Formula, Symmetry, Method, Heat of formation [eV per atom]
Ti6CuSb2, "P-62m, #189", r2SCAN meta-GGA, -0.40